Calculated properties

Q: What does HSE12s give for CuCo₃Al₂ (P4/mmm) (remark: doubtful: the cell isn't fully relaxed)?
A: The net magnetic moment μ is 0.8 μB/atom.